{"compound": "HgSO4", "space_group": "Pmn21", "system": "(100) surface, 6.6 Å film", "method": "LDA", "electron affinity χ [eV]": 6.11}